The reaction P(SiH3)3(g) → P(SiH3)2* + SiH3* (dissociative adsorption; P(SiH3)2 goes to the Ge adatom and SiH3 to the Ge rest atom) at an adatom and the nearest rest atom (bare Ge and bare Ge) on adatom-reconstructed clean Ge(111)-2×2 (lateral cell area of 1.66 nm²) was studied in rev-vdW-DF2//r2SCAN+rVV10 (remark: not checked against measurements), where its ΔE$_{ads}$ before reaction (negative if bound) equals -0.58 eV and its reaction energy from separated reactants to product equals -1.20 eV.
Within HSE06-D3(BJ)//r2SCAN+rVV10, the reaction Cl* + H* → HCl(g) (recombinative desorption) at two neighbouring top atoms (Al-Cl and Al-H) on otherwise H-covered AlN(0001) (H on three top atoms in four, 1.00 nm² cell) (remark: not checked against measurements) is found to have an overall reaction energy, products separated of 4.39 eV.
Within RPBE, magnesium diffusion along the Σ5 (310)[001] symmetric tilt grain boundary in fcc aluminum (remark: the same calculation in r2SCAN missed its lab check) is found to have an activation enthalpy of diffusion in the [001] direction, including any defect formation enthalpy of 1.22 eV, an activation enthalpy of diffusion in the [1-30] direction, including any defect formation enthalpy of 1.32 eV, an activation energy difference relative to bulk diffusion, along the easiest direction of 0.04 eV and an activation energy in the easiest direction minus the bulk value, plus the segregation energy of -0.45 eV.
cleavage of free AsH$_{2}$(NiPr$_{2}$)⁺ into AsH(NiPr$_{2}$) and H with the charge retained on the H fragment was studied in ωB97M-V//ωB97X-D3(BJ) (remark: not checked against measurements; the ion is at best metastable), where its dissociation energy D_0 equals 8.86 eV.
Within rev-vdW-DF2, iron ad-atom on a single freestanding sheet of 2H-phase MoSe$_{2}$ is found to have a stable defect charge q (E$_{F}$ = midgap) of 0.00 e.
An O atom (of a hydroxyl; neighbours Ga at 1.88 Å (which has 5 O), Zn at 2.02 Å (4 O); H at 0.994 Å; 0.99 Å from the defect) at interstitial H (charge +1; as a hydroxyl; nearest metals Zn at 2.2 Å, Ga at 2.3 Å, Zn at 2.4 Å, Zn at 2.6 Å and Ga at 2.6 Å) in amorphous gallium zinc oxide with an atomic Ga:Zn ratio of 1:1 (broadening width 1 eV, energies corrected to reproduce the experimental peak in ZnO) was studied in r2SCAN with a full core hole (remark: not checked against measurements; a learned potential made the glass), where its O K-edge XANES peak cross-section (only peak) equals 1.62 Mb.
the aqueous cleavage of the Zr-O bond of Zr(OH)3-OZr(OH)3 (a cluster model of ZrO2) by oxalic acid (3 further explicit waters, etchant at 1 mol/L, a second alternative to the lowest path found, a path on which the metal first binds the new group) was studied in LC-ωPBE-D3(BJ)/SMD//B3LYP-D4 (remark: this method missed its lab check; the vibrations don't confirm a saddle; the metal has fewer neighbors than in many solids, so may react far more easily than its film; the metal may hold too few waters; ωB97M-V's barriers on metals are below measured ones; forms with a further bridge, which can be much lower, were left out), where its ΔG‡(25 °C, largest rise from reactants or any earlier minimum) equals 47.3 kJ mol⁻¹.
Within PBEsol ΔSCF on r2SCAN+rVV10 geometries, a Si atom (in Br2Si; bonded to 2 Br, and to O and Ir of the surface) of reacted SiBr4 (split into Br2Si (on Ir and O) and 2 × Br (on Ir)) on Ir(111) with a quarter monolayer of O adsorbed at fcc hollows in a (2×2) pattern (adsorbate coverage of 0.98 per nm²) (remark: its lab check passed, but had no case like this; other products may be lower) is found to have a Si 2p3/2 binding energy (referenced to the Fermi level, calibrated to one measured line) of 100.61 eV.
Within r2SCAN, a lanthanum–calcium defect pair (La$_{\mathrm{Al}}$–Ca$_{\mathrm{Al}}$) in sapphire (Al$_{2}$O$_{3}$) (net charge -1 e) (remark: such values missed their lab check) is found to have an initial-state O 1s core-level binding energy shift relative to the pristine crystal for an atom 1.4 Å from the defect center of -1.36 eV, an initial-state O 1s core-level binding energy shift relative to the pristine crystal for an atom 1.9 Å from the defect center of -0.67 eV, an initial-state O 1s core-level binding energy shift relative to the pristine crystal for an atom 2.1 Å from the defect center of -0.71 eV, an initial-state O 1s core-level binding energy shift relative to the pristine crystal for an atom 2.5 Å from the defect center of 0.00 eV, an initial-state O 1s core-level binding energy shift relative to the pristine crystal for an atom 2.7 Å from the defect center of -0.75 eV and an initial-state O 1s core-level binding energy shift relative to the pristine crystal for an atom 2.8 Å from the defect center of -1.14 eV.
Within harmonic transition-state theory on RPBE//rev-vdW-DF2, the reaction Rh(acac)(cod)* + O* → Rh(cyclo[CH2CH2CHCHCH2CHCHCH])(acac)* + OH* on Rh(111) precovered with 5.1 O per nm² (1.57 nm² cell, acac: acetylacetonate, cod: 1,5-cyclooctadiene) (remark: may be too fast, as any rise to the separated fragments isn't counted) is found to have a 200 °C forward rate constant per site at unit coverages, log10(k/s⁻¹) of 1.6, a 300 °C forward rate constant per site at unit coverages, log10(k/s⁻¹) of 3.5 and a 400 °C forward rate constant per site at unit coverages, log10(k/s⁻¹) of 4.9.
Within DLPNO-CCSD(T)/CBS//B3LYP-D4 plus ωB97M-V/SMD solvation with no outer waters, the reduction half-reaction of [GeF$_{2}$(OH)$_{4}$]²⁻ in aqueous solution, [GeF$_{2}$(OH)$_{4}$]²⁻ + 2 H⁺ + 2 e⁻ → [GeOF$_{2}$]²⁻ + 3 H$_{2}$O (remark: the same calculation in ωB97M-V/SMD missed its lab check; the method's mean absolute error on like measurements is 0.29 V) is found to have a standard-state reduction potential referenced to SHE of -0.25 V.
Within RPBE//r2SCAN+rVV10, the reaction 1/2 O2(g) → O(surface) on bare Ta(110) following oxygen adsorption, 4.3 × 10¹⁴ cm⁻² O added (A = 0.92 nm² per surface cell) (remark: r2SCAN+rVV10 missed its lab check) is found to have a coverage-averaged reaction energy, 0 → this coverage of -4.63 eV and a mean ΔE$_{rxn}$ from 3.3 nm⁻² up to this coverage of -4.55 eV.
Within r2SCAN, a Zn atom (bonded to 4 O; 3.49 Å from the defect) at an O vacancy (charge +2; the missing O was bonded to 2 Ga and 1 Zn; nearest metals Ga at 2.0 Å, Zn at 2.5 Å, Zn at 3.1 Å, Ga at 3.2 Å and Zn at 3.4 Å) in amorphous indium gallium zinc oxide with an atomic ratio of In:Ga:Zn = 1:3:6 (remark: such values missed their lab check; a learned potential made the glass; includes a lasting rearrangement of the glass) is found to have a ⁶⁷Zn NMR quadrupolar coupling parameter C_Q of 14.9 MHz and a η$_{Q}$ of 0.58.
Within TASK on r2SCAN geometries, cubic SrTiO$_{3}$ (Pm-3m) with Nb at 6.25% of the Ti positions and a dopant density of 1.0 × 10²¹ /cm³ (periodic dopants in charge state q = 0, undoped lattice parameters from r2SCAN, w/o SOC) (remark: not checked against measurements; forms that distort the whole host were lower) is found to have a valence-band shift ΔE$_{v}$ relative to the undoped crystal, aligned at the host cores of -0.076 eV, a retained spectral weight at the valence band maximum (VBM) of 99 %, a fraction of the valence band edge state on niobium of 0.0 %, a shift of the conduction band minimum on doping, referenced to the host atomic cores of 0.031 eV, a spectral weight P$_{Km}$(k) of the conduction band edge state of 97 % and a Nb character of the CBM of 6.5 %.
Within r2SCAN, Nb on B's site in cubic BAs (F-43m) is found to have a shortest Nb–As bond length, q = +2 of 2.34 Å, a Nb dopant offset from the lattice site at q = +2 of 0.97 Å, a shortest Nb–B bond length, q = +1 of 2.17 Å, a Nb dopant offset from the lattice site at q = +1 of 1.97 Å, a shortest Nb–B bond length, q = -1 of 2.13 Å and a Nb dopant offset from the lattice site at q = -1 of 2.00 Å.
The reaction Ga* + 3 F* + 3 Hacac(g) → Ga vacancy + Ga(acac)3(g) + 3 HF(g) at a top Ga atom (originally bonded to 6 F) on GaF$_{3}$(01-12) surface at a six-coordinate site (A = 2.01 nm² per surface cell) was studied in ωB97M-V//r2SCAN+rVV10 (remark: r2SCAN+rVV10 missed its lab check on which materials etch), where its ΔE$_{overall}$ per atom removed equals 3.01 eV.
Within r2SCAN+rVV10, Sb_2 on clean C54 TiSi$_{2}$(001) (best structure found, including reacted configurations) (remark: this method missed its lab check; it reacts with the surface, and a lower structure may well be missing; the thin slab distorts; the surface is metastable, as it has a lower form) is found to have a binding energy per atom relative to isolated adatoms (positive = bound) of -0.50 eV and an E$_{bind}$ per atom, free-atom reference (positive = stable) of 3.68 eV.
The reaction HF(g) → HF(surface, split or whole) on initially clean m-ZrO$_{2}$(001) with 5.6 HF/nm² adsorbed (rearranged structure) (A = 1.07 nm² per surface cell) was studied in (RPA+rSE)@PBEsol//r2SCAN+rVV10 (remark: not checked against measurements; a rebuilt layer, which a real surface needn't reach; rSE may overbind here), where its coverage-averaged reaction energy, 0 → this coverage equals -2.16 eV.
Within optB86b-vdW on r2SCAN geometries, vacancy-assisted zirconium migration in NbC (Fm-3m, No. 225) (on the Nb sublattice, in a pair with one Nb vacancy) (remark: not checked against measurements) is found to have a solute–vacancy binding energy (positive = attractive) of -0.04 eV.
Within r2SCAN, an additional O atom in a-Pd$_{80}$Si$_{20}$ (in one cell, at the most stable site, with nearby atoms Si 1.66, Pd 2.29, Pd 2.38, Pd 2.39 Å away) (remark: a learned potential made the glass) is found to have a lowest of the three local vibrational mode (LVM) frequencies of O in the frozen host of 173 cm⁻¹, a partial-Hessian vibrational frequency (only the O atom displaced, middle of three modes) of 236 cm⁻¹ and a vibrational frequency ν$_{max}$ of O (highest of 3 modes, fixed host) of 612 cm⁻¹.
A vanadium dopant on a hafnium site in hafnon (HfSiO$_{4}$) (net charge +1 e) was studied in r2SCAN, where its O Bader charge (mean of 4 atoms, 2.0 Å from defect centre) equals -1.35 e, its O Bader charge (mean of 4 atoms, 2.2 Å from defect centre) equals -1.38 e, its Si Bader charge (mean of 2 atoms, 3.0 Å from defect centre) equals 3.18 e, its Si Bader charge (mean of 4 atoms, 3.5 Å from defect centre) equals 3.18 e and its Hf Bader charge (mean of 2 atoms, 3.6 Å from defect centre) equals 2.74 e.
interstitial H in amorphous In-Ti oxide (In:Ti = 5:1) (mean over sites) was studied in HISS + transition-state theory with r2SCAN prefactors (remark: a learned potential made the glass; not checked against measurements; leaves out hops that are too fast for the theory, which lowers the mean), where its order of magnitude (log10) of the per-second rate at which the proton moves to another O by its lowest-barrier hop at 100 °C, charge state +1 equals 2.3, its order of magnitude (log10) of the per-second rate at which the proton moves to another O by its lowest-barrier hop at 250 °C, charge state +1 equals 5.5 and its order of magnitude (log10) of the per-second rate at which the proton moves to another O by its lowest-barrier hop at 400 °C, charge state +1 equals 7.3.
Within DD-RSH-CAM, W on Al's site in GaAlSb2 (P-4m2) (an ordered alloy) is found to have a highest thermodynamically stable charge state of 1 e.
The metal atom (of those within 4 Å) whose 1s level changes most at an O vacancy (charge +2) in InGaZnO$_{4}$ quenched into the amorphous state at 270 K ps⁻¹ was studied in LAK ΔSCF on r2SCAN geometries (remark: not checked against measurements; a learned potential made the glass; some sites aren't minima in HSE06; some sites include a lasting rearrangement of the glass), where its 1σ scatter in ΔE$_{B}$(In 3d) over 14 sites where the atom is In equals 0.26 eV.
Within PBEsol ΔSCF on r2SCAN+rVV10 geometries, an N atom (in C6H18N3Si; bonded to 2 C and Si) of reacted SiH(NMe2)3 (split into C6H18N3Si (on Pd) and H (on Pd)) on pristine palladium (111) substrate (adsorbate coverage of 0.95 per nm²) (remark: its lab check passed, but had no case like this; other products may be lower) is found to have a N 1s binding energy (referenced to the Fermi level, calibrated to one measured line) of 398.36 eV.
Within r2SCAN, RuSi (Pm-3m, No. 221) ((110)[1-10] shear loading, all other σ$_{ij}$ = 0) is found to have a relative volume change at 1.4% shear strain of 0.0 %, a relative volume change at 3.5% shear strain of 0.1 %, a relative volume change at 7% shear strain of 0.3 % and a relative volume change at 10.5% shear strain of 0.6 %.
Within rev-vdW-DF2 on r2SCAN+rVV10 geometries, single Ca atom on free-standing monolayer 1H-MoTe$_{2}$ with one Te of the top layer substituted by O (remark: not checked against measurements) is found to have a top-to-bottom penetration barrier (E$_{b}$) from the as-landed adsorbed state of 3.42 eV and an activation energy for passing through the sheet from below, starting from the landing site of 1.92 eV.
Within ωB97X-D3(BJ), a ligand-exchange intermediate for TaCl$_{5}$(g) + In(CH$_{3}$)$_{3}$(g) → Ta(CH$_{3}$)Cl$_{4}$(g) + In(CH$_{3}$)$_{2}$Cl(g) (singlet, containing both reactant and product bonds, off the reaction pathway) is found to have a Ta–Cl separation for the bond that undergoes scission in the reaction of 2.54 Å, a Mayer bond order of the Ta–Cl bond broken in the reaction of 0.62, an In–C separation for the bond that undergoes scission in the reaction of 2.45 Å, a Mayer bond order of the In–C bond broken in the reaction of 0.30, a d(Ta–C) for the bond formed by the reaction of 2.30 Å and a Mayer bond order (MBO) of the Ta–C bond created during the reaction of 0.79.
The ligand transfer F* + NbCl5 → Cl* + NbFCl4, which hands Cl to a top Zn atom (originally bonded to 5 F) on ZnF2(110) (1.65 nm² cell) was studied in rev-vdW-DF2//r2SCAN+rVV10 (remark: r2SCAN+rVV10 missed its lab check on barriers; a higher saddle may lie on the way; a lower path may exist; a more strongly bound state lies off this path; the product has a lower form; the saddle may be that of another motion), where its E$_{a}$,overall (largest rise from any state to a later one, incl. desorption) equals 1.41 eV.
A tin dopant on a lead site in antiferroelectric PbZrO$_{3}$ (4g Wyckoff position, first coordination shell of 4 oxygen atoms at an average distance of 2.50 Å) was studied in r2SCAN with HSE06 band edges (remark: a charge may not be stable; a further charge may be stable), where its minimum stable charge state equals -4 e.
Within rev-vdW-DF2, the band of the Hf-O stretch of OH bonded to two Hf (one mode per cell) at the reacting site after the step O-H* + MoO2Cl2 → O-MoO2Cl* + HCl on a-HfO$_{2}$ (6.7 OH/nm²) (A$_{cell}$ = 1.2 nm²) (remark: not checked against measurements; one small patch, and a learned potential made the glass; the product may have lower forms; less sure, as it couples to atoms that were held) is found to have an absolute IR intensity A per cell (E-field perpendicular to the surface) of 11 km/mol.
Within HISS, a hydrogen–carbon defect pair (H$_{\mathrm{i}}$–C$_{\mathrm{O}}$) in bixbyite In$_{2}$O$_{3}$ (Ia-3, No. 206) (total magnetic moment 1 μB for q = 0 and 0 μB for q = -1) (remark: one charge is never the lowest (negative U); this method missed its lab check) is found to have an acceptor ionization energy (0/−) of 2.82 eV and an E$_{c}$ − ε(0/−) of 0.73 eV.